Simulation summary

## Ag8Cu [C2/m], ε_biax = +4.5% in the (100) plane, all other strains zero
DFT (r2SCAN) results
near-Fermi-level density of states (DOS, window half-width ≈ 0.2 eV): 0.263 states/eV per atom
ΔE vs. the undeformed cell: 42.89 meV/atom
avg. in-plane stress (+ = tension): 8.018 GPa

## NbVF6 [I4/mmm], (110)-plane biaxial strain: +2%
MACE-MPA-0 (machine-learned potential) results
volume per atom: 17.7 Å³/atom

## MgNi2O5 [Cmcm], NM calculation
DFT-PBEsol results
near-Fermi-level density of states (DOS, window half-width ≈ 0.4 eV): 0.734 states/eV per atom
energy with respect to the ferromagnetically initialized state: 9.57 meV per Ni atom

## tellurium dioxide [C2/c], strained +3% in shear between [100] and [010]
r2SCAN+rVV10 results
directional harmonic mean hole mass ⟨1/m_h*⟩⁻¹: 0.965 mₑ
ΔE vs. the undeformed cell: 0.797 meV/atom
shear stress: 0.549 GPa

## europium(II) iodide [Pnma]
CHGNet 0.3.0 (machine-learned potential) results
bulk modulus B_0: 14 GPa

## Hf2RuPdP2 [Ama2]
DFT (r2SCAN) results
volume per atom: 17.6 Å³/atom

## ordered Cd0.5Zn0.5Se0.25Te0.75 [P-4m2]
evGW0@PBEsol results
calculated lowest direct bandgap: 1.509 eV
median energy of optical excitations: 5.136 eV

## Ga2TeSe [P-3m1]
PET-OMAD-S+D3(BJ) (machine-learned potential) results
volume per atom: 25.4 Å³/atom

## RbCuMnTe2 [I-4m2], +2.4% uniaxial strain along [001]
HSE12s results
calculated energy gap: 2.00 eV

## C16H20S2 [P-1]
v2-sregTM results
remark: doubtful
electron effective mass m*: 2.71 mₑ

## Be2Hf [P6/mmm], uniaxial strain ε = +1.5% along [11-20]
DFT (r2SCAN) results
volume per atom: 13.2 Å³/atom

## Tl2VSCl5 [I4mm]
DFT-PBEsol results
volume per atom: 24.0 Å³/atom

## Si4C3Ge [Pm]
DFT (LDA) results
near-Fermi-level density of states (DOS, window half-width ≈ 0.2 eV): 0.125 states/eV per atom

## TaZnAl2 [I-4m2]
HSE12s results
volume per atom: 15.7 Å³/atom

## As2S2Se [R-3m], +1.5% biaxial strain in the (0001) plane
rev-vdW-DF2 results
volume per atom: 21.6 Å³/atom

## Au2CuSn4 [C2/m], (010)-plane biaxial strain: +3%
DFT-PBEsol results
near-Fermi-level density of states (DOS, window half-width ≈ 0.2 eV): 0.362 states/eV per atom
avg. in-plane stress (+ = tension): 2.330 GPa

## CuFePb [P4/nmm], lattice fixed to that of CuFeSb
SCAN+rVV10 results
near-Fermi-level density of states (DOS, window half-width ≈ 0.2 eV): 0.614 states/eV per atom
spin polarization near E_F: -45.34 %
largest on-site spin moment: 2.800 Bohr magnetons

## LaIr2Zn2 [I4/mmm]
DFT-PBEsol results
near-Fermi-level density of states (DOS, window half-width ≈ 0.2 eV): 0.524 states/eV per atom
Voigt–Reuss–Hill shear modulus: 14.74 GPa
VRH-averaged elastic modulus E: 42.65 GPa
c11: 183.8 GPa
c12: 79.05 GPa
c13: 125.1 GPa

## AgSbTe2 [Cmmm]
hybrid DFT (HSE06) results
near-Fermi-level density of states (DOS, window half-width ≈ 0.2 eV): 0.260 states/eV per atom
mean magnitude of the group velocity on the Fermi surface: 8.900 10⁵ m/s

## HfSb [Fm-3m]
PET-OMat-S (machine-learned potential) results
E − E(P63/mmc): 117.8 meV/atom

## NiVF6 [R-3]
DFT (r2SCAN) results
remark: not the ground state
volume per atom: 11.8 Å³/atom

## CrTi2HfN4 [Cmmm], uniaxial strain ε = +0.5% along [010]
PET-OMat-S (machine-learned potential) results
ΔE vs. the undeformed cell: 0.321 meV/atom
uniaxial stress σ (positive in tension): 2.105 GPa

## Ga2CS [I-42d]
HSEsol results
calculated lowest direct bandgap: 2.397 eV
directional harmonic mean hole mass ⟨1/m_h*⟩⁻¹: 0.347 mₑ

## Sb2RuFeO6 [Cm]
DFT-PBEsol results
volume per atom: 12.9 Å³/atom

## Fe4GaAl5 [P4/mmm], spins ferromagnetic
DFT (r2SCAN) results
near-Fermi-level density of states (DOS, window half-width ≈ 0.4 eV): 0.517 states/eV per atom
spin polarization near E_F: -38.39 %
largest on-site spin moment: 2.023 Bohr magnetons

## In5GaAlP7 [R3m]
hybrid DFT (HSE06) results
calculated lowest direct bandgap: 1.473 eV

## AgGe2Te3 [C2/m], Immm ordered phase
DFT-PBEsol results
calculated energy gap: 0.00 eV

## Zr4C2NO [P-1]
hybrid DFT (HSE06) results
remark: doubtful: it includes the strain energy of another functional's geometry
enthalpy of formation: -1.70 eV per atom

## ordered Cs0.5K0.5AuCl4 [C2], strained +4.5% in shear between [010] and [001]
WC results
remark: doubtful
directional harmonic mean hole mass ⟨1/m_h*⟩⁻¹: 6.628 mₑ

## PtAgCu2 [Pmm2]
r2SCAN+rVV10 results
remark: doubtful: it includes the strain energy of another functional's geometry
enthalpy of formation: 0.01 eV per atom

## ScInGaTiO6 [R3], lattice fixed to that of ScInGaCrO6
DFT (r2SCAN) results
mean NN distance: 1.981 Å
mean distance d_avg of the 6 nearest atoms from the Ti site: 2.037 Å

## ordered CdHf0.5Zr0.5N2 [P2/m]
DFT (r2SCAN) results
volume per atom: 12.8 Å³/atom